DFT results

With r2SCAN+rVV10, we obtain for a free-standing (011) film of 12 cation layers cut from polar orthorhombic (Pca21) Hf0.5Zr0.5O2 (polar axis c, Hf and Zr in alternate planes, 1×2 cell, with 1 × (O²⁻ added on the positive face and O²⁻ taken off on the negative face) per 75 Å² cell) (remark: not checked against measurements) an interlayer relaxation between cation layers 1 and 2 relative to the bulk (numbered from the positive polar surface) of -16.6 %, an interlayer relaxation between cation layers 2 and 3 relative to the bulk (numbered from the positive polar surface) of 4.8 %, an interlayer relaxation between cation layers 3 and 4 relative to the bulk (numbered from the positive polar surface) of -2.2 %, an interlayer relaxation between cation layers 4 and 5 relative to the bulk (numbered from the positive polar surface) of 0.6 %, an interlayer relaxation between cation layers 5 and 6 relative to the bulk (numbered from the positive polar surface) of -0.7 % and an interlayer relaxation between cation layers 6 and 7 relative to the bulk (numbered from the positive polar surface) of 0.4 %.
Calculations on a substrate-free ZrO2 film 8 cation layers thick, cut parallel to the (110) plane of the monoclinic P21/c crystal (with 3 NH3 taken up on each face per 39 Å² cell) with r2SCAN+rVV10 (remark: not checked against measurements) yield an expansion (+) or contraction (−) of the 1–2 cation layer spacing relative to bulk (numbering starts at the outermost layer, both faces averaged) of -4.8 %, an expansion (+) or contraction (−) of the 2–3 cation layer spacing relative to bulk (numbering starts at the outermost layer, both faces averaged) of 1.8 %, an expansion (+) or contraction (−) of the 3–4 cation layer spacing relative to bulk (numbering starts at the outermost layer, both faces averaged) of -1.4 % and an expansion (+) or contraction (−) of the 4–5 cation layer spacing relative to bulk (numbering starts at the outermost layer, both faces averaged) of 0.8 %.
Calculations on a freestanding HfO2 membrane with (110) faces and 6 cation layers, derived from the tetragonal P42/nmc polymorph (indexed on a 3.6 × 3.6 × 5.2 Å cell, with 2 × (O replaced by 2 F) on each face per 26 Å² cell) with r2SCAN+rVV10 (remark: not checked against measurements; it may have no barrier to the lower form; only metastable) yield an expansion (+) or contraction (−) of the 1–2 cation layer spacing relative to bulk (numbering starts at the outermost layer, both faces averaged) of 5.8 %, an expansion (+) or contraction (−) of the 2–3 cation layer spacing relative to bulk (numbering starts at the outermost layer, both faces averaged) of -1.9 % and an expansion (+) or contraction (−) of the 3–4 cation layer spacing relative to bulk (numbering starts at the outermost layer, both faces averaged) of 0.5 %.
Calculations on a free-standing (110) film of 4 cation layers cut from rutile (P42/mnm) TiO2 (2×1 cell, with 4 HF taken up on each face per 38 Å² cell) with r2SCAN+rVV10 (remark: not checked against measurements) yield an expansion (+) or contraction (−) of the 1–2 cation layer spacing relative to bulk (numbering starts at the outermost layer, both faces averaged) of 1.2 % and an expansion (+) or contraction (−) of the 2–3 cation layer spacing relative to bulk (numbering starts at the outermost layer, both faces averaged) of -0.3 %.